Simulation summary

According to SG4, Pd2Pt4V (space group C2/m) has a density of states N(E) averaged over approximately E_F ± 0.4 eV of 1.040 states/eV per atom.

At the PBEsol+SOC level, Co9WTa2 (space group P-3m1) shows a density of states N(E) averaged over approximately E_F ± 0.4 eV of 0.962 states/eV per atom.

According to PBEsol, a Cu-on-Au substitution (11-fold site) in In2Au2Co (space group P3m1) (1 out of 12) has a density of states N(E) averaged over approximately E_F ± 0.4 eV of 0.772 states/eV per atom, a near-E_F spin polarization of -42.04 %, a M_tot per cell of 5.704 Bohr magnetons and a largest local spin magnetic moment μ_spin of 1.047 Bohr magnetons.

At the r²SCAN+rVV10+SOC level, an Al-on-Sn substitution in SnAuPd2Sb (space group P3m1) (1 out of 6) shows a density of states N(E) averaged over approximately E_F ± 0.4 eV of 0.360 states/eV per atom.

At the PBEsol level, an Al-on-Pt substitution in PtY2 (space group Pnma) (1 out of 8) shows a density of states N(E) averaged over approximately E_F ± 0.4 eV of 0.933 states/eV per atom.

According to PBEsol, a neutral Pd vacancy (site 4 of 5) in SnPd14Ti (space group P4/mmm) (32-atom simulation cell) has a density of states N(E) averaged over approximately E_F ± 0.4 eV of 0.988 states/eV per atom.

According to r²SCAN+D3(BJ), a Te-on-Ta substitution (site 1 of 2) in 4Hb-TaS2 (x_Te = 25%) has a density of states N(E) averaged over approximately E_F ± 0.4 eV of 0.473 states/eV per atom.

At the r²SCAN+rVV10 level, a neutral W vacancy (site 3 of 3) in W3TaSe7Te (space group P3m1) (48-atom simulation cell) shows a density of states N(E) averaged over approximately E_F ± 0.4 eV of 0.429 states/eV per atom.